We ran GGA-PBEsol on V5W2Zr in I4/mmm, No. 139 and found that its elastic constant C33 is 301.8 GPa, its elastic constant C44 is 25.40 GPa, its Poisson's ratio (Hill average) is 0.404, its longitudinal speed of sound in a polycrystal is 5.045 km/s, its transverse speed of sound in a polycrystal is 2.029 km/s and its elastic Debye temperature is 280.3 K.
When Cl4Cs2InK in P2/m, No. 10 is calculated with PET-OMAD-S (machine-learned potential), the bulk modulus is 16 GPa.
We ran PET-OMat-S (machine-learned potential) on As2KRbZn2 in P-3m1, No. 164 and found that its bulk modulus is 30 GPa.
When BaCdEu4 in P4/mmm, No. 123 (in the unit cell of BaEu4Y) is calculated with PET-OMat-S (machine-learned potential) (remark: without LO-TO splitting), the highest zone-center phonon is 87 cm⁻¹.
When Si4Ti3Zr in Pm, No. 6 is calculated with HSE, the calculated band gap is 0.00 eV.
When W2Mo2Si5Ge3 in I4mm is calculated with HSE, the density of states within about 0.4 eV of the Fermi level is 0.078 states/eV per atom and the energy of mixing from WMoGe4 and WMoSi4 in the P4/mmm structure is 20.54 meV/atom.
We ran r²SCAN on Cd3Hg3S3Se2Te in Cm, No. 8 and found that its volume is 28.4 Å³ per atom.
When Ge2MnPdSr in F222, No. 22 is calculated with OFR2, the magnetic moment is 0.66 μB per atom.